DFT results

| crystal | case | theory | remark | result |
|---|---|---|---|---|
| model 2 of the a-SiO₂/a-InGaZnO₄ interface with a nearby O vacancy and added S | 2.3 angstroms inside the InGaZnO₄ (amorphous) from interface 1 | HISS | one site in one model; the defect moves or rebonds away from this site; an unsure charge correction; a lower structure may be missing; not checked against measurements | binding energy with respect to atomic S (positive = exothermic binding) at E_F = E_C of amorphous InGaZnO₄ 3.89 eV |
| W substituting for one Si atom at a depth of 0.4 Å in Sc-terminated ScSi(010) | axes c < a < b | r²SCAN+rVV10 on rescaled rev-vdW-DF2 geometries | the same calculation in rev-vdW-DF2 missed its lab check on pure metals; reference state: run without spin, though it may be magnetic | impurity segregation energy, E(this site) − E(same site type 5.4 Å deep) -0.15 eV |
| electron-induced dipolar dissociation of gaseous ZrI₄ into I⁻ and ZrI₃⁺ | - | CCSD(T)//ωB97X-D3(BJ) | not checked against measurements | 0 K thermochemical limit for the reaction 7.80 eV |
| H₂ adsorbed on the (111) face of iridium after preadsorption of 2.5 C5H4CH3 groups per nm² | slab cell with a surface area of 1.61 nm² | rev-vdW-DF2 | this method missed its lab check on clean surfaces | adsorption energy, with more negative values meaning stronger binding -0.07 eV |
| (100)-oriented Si₀.₅Ge₀.₅ in the 2×1 dimer reconstruction with one chemisorbed H at every dimer atom | Al atom (bonded to H and 3 Cl) of intact adsorbed AlCl3, areal coverage of 0.82 per square nanometer | PBEsol ΔSCF on r²SCAN+rVV10 geometries | not checked against measurements; one random arrangement of the alloy | ΔBE(Al 2p3/2) vs. gas-phase AlCl₃ (reference Al bonded to 3 Cl) -3.05 eV |
| O_i defect in amorphous In-Ga-Zn oxide, cation ratio In:Ga:Zn = 1:1:2 | at a site where it rests at charge 0 as a peroxide ion, with O bonded to Ga at 2.14 Å, Zn at 2.16 Å, In at 2.22 Å, and O bonded to Ga at 1.91 Å, Zn at 2.10 Å, Zn at 2.11 Å, Fermi level at the conduction band minimum, against ½O2 | r2SCAN | a learned potential made the glass; not checked against measurements, and a related check on crystals missed; one site in one model | formation energy at charge 0 0.93 eV; formation energy at charge -2 -0.39 eV |
| TiN(111) ending in a complete oxygen layer at the would-be nitrogen sites, with every third O atom bonded to H | RuO4 adsorbed, surface cell area 0.93 nm², p = 10 Pa | transition-state theory on rev-vdW-DF2//r²SCAN+rVV10 | not checked against measurements; includes a rearrangement of the surface | log10 θ_mol,eq (fractional, non-reactive) at 250 °C 0.0 |
| gas-phase dissociative ionization e⁻ + AuMe(C2H4) → Au(C2H4)⁺ + CH3 + 2 e⁻ | - | ωB97M-V//ωB97X-D3(BJ) | not checked against measurements | 0 K thermochemical limit for the reaction 9.94 eV |